Computed values

formula	space group	system	functional	result	experimental value
In₃Ga₃N₂As₄	P3m1, no. 156	-	LDA	formation enthalpy -0.13 eV per atom	-
Ga₂Al₃BAs₆	Cm, no. 8	under biaxial strain of -1.2% in the (010) plane	LAK	reciprocal of the direction-averaged inverse hole effective mass 0.277 m_e	-
Ga3B2SbN3As3	P31m	-	LDA	N(E) within ~0.4 eV of EF 0.214 states/eV per atom	-
Ca₂Pb₄Se₃S₃	P2/m, no. 10	-	LDA	reciprocal of the direction-averaged inverse hole effective mass 0.209 m_e; polycrystalline shear modulus in the Voigt-Reuss-Hill approximation 35.51 GPa; Young's modulus E in the Hill approximation 89.41 GPa; ν (Hill average) 0.259; speed of sound (longitudinal, polycrystalline) 3.999 km/s	-
C₁₆H₁₂O₂Se₉	P1̄, no. 2	-	vdW-DF3-opt2	reciprocal of the direction-averaged inverse hole effective mass 1.633 m_e	-
α-niobium dioxide	-	shear strain of +2.4% between the [001] and [110] directions	r2SCAN	computed minimum direct band gap 0.796 eV	-
Cd₃ZnS₂Se₂	P3m1, no. 156	-	PBEsol	formation enthalpy -0.58 eV per atom	-
MnZn	P4/mmm, no. 123	fixed MnAl cell	r2SCAN	C12 -27.61 GPa; C13 35.53 GPa; C33 80.22 GPa; C44 99.74 GPa; largest atomic spin magnetic moment 3.609 μB; ν (Hill average) 0.064	unstrained Mn0.50Zn0.50 (alloy, β1, CsCl type, Pm-3m): ordered moment 3.4 μB (for Mn, canted, total Mn moment, neutron diffraction)